DFT results

When an O atom (bonded to 3 In and 1 Ga; 3.53 Å from the defect) at interstitial H (charge -1; as a hydroxyl; nearest metals Ga at 2.4 Å, In at 2.6 Å, Ga at 2.9 Å, Ga at 3.0 Å and Ga at 3.1 Å) in amorphous indium-gallium oxide (1:1 In:Ga) is calculated with DFT (r2SCAN) (remark: not checked against measurements; a learned potential made the glass; metals trap two of the electrons, and in HSE06 such forms are almost never as stable as charge +1; includes a lasting rearrangement of the glass; without the cell's charged background, about 0.2 eV higher per unit of positive charge; with the core hole its sign may differ), the O 1s binding energy shift without final-state effects, relative to the O average in the defect-free film is 0.22 eV and the initial-state oxygen 1s core-electron binding energy minus that of the same atom without the defect is -0.11 eV.